Computed values

crystal & space group & functional & remark & hole mass (harmonic mean over directions) [m_e] \\
\hline
Li2AlGaSe2Te2 & P1 & DFT (r2SCAN) & doubtful & 0.742 \\